Calculated properties

## ZnSb2S (R3m)
rVV10 results
remark: doubtful: it relaxed to a cell whose proportions differ from the given one's by over 8%
max. Γ phonon freq. (computed cell): 302.9 cm⁻¹